Compound, System, Functional, Remark, "Surface excess stress per side of the slab, parallel to the 5.27 Å cell axis (negative if compressive) [N/m]", Excess stress per surface transverse to the 5.27 Å cell edge (positive values tensile) [N/m], "Absolute off-diagonal in-plane component of the excess stress tensor per face, with one axis along the 5.27 Å cell edge [N/m]"
"freestanding (011)-oriented ZrO2 thin film 8 cation layers thick, cut from the ferroelectric orthorhombic Pca2_1 phase", "polar axis [001], substitutions of 2 F for one O, 1 per side per 38 Å², surfaces named by the polarization before relaxation", r²SCAN+rVV10, "not checked against measurements; the film left that phase as it relaxed, and what it became depends on the search", -1.06, 0.44, 0.62